Crystal, Symmetry, Theory, Remark, Magnetic moment per atom [Bohr magnetons per atom]
TiReO₄, "I4₁md, #109", r2SCAN+U, -, 0.0
CdSnAs, P-3m1, r2SCAN+rVV10, -, 0.0
Fe3Ni24Ge4Sb, Pm-3m, r²SCAN, -, 0.6
Mg₂ZrAu, "Ama2, #40", r²SCAN, -, 0.0
Fe₇Co₈Sn, "R-3m, #166", r²SCAN, -, 2.2
SrMn₃O₄, "P3₁21, #152", r2SCAN+U, the magnetic order is undecided, 0.0
Ca5As3, P63/mcm, r2SCAN+rVV10, the magnetic order is undecided, 0.1
ScPdB, "Cmmm, #65", r²SCAN, -, 0.0
Al₂ZrS₅, "Cm, #8", r2SCAN+rVV10, -, 0.0
Ba2Cu2Se3, P1, r²SCAN, -, 0.0
Sn2Sb3, R-3m, r2SCAN+rVV10, -, 0.0
Tm5ZrMnCo9Si2, P3m1, r²SCAN, 4f moments left out, 0.5
MnFe₂Pd, "P4mm, #99", r²SCAN, the magnetic order is undecided, 0.0
Sc₂(CN₂)₃, "R-3c, #167", r²SCAN, -, 0.0
Cs₄SiTe₄, "P-43n, #218", SCAN, -, 0.0
CoAu₂Te₅, "P2/m, #10", r2SCAN+rVV10, the magnetic order is undecided, 0.0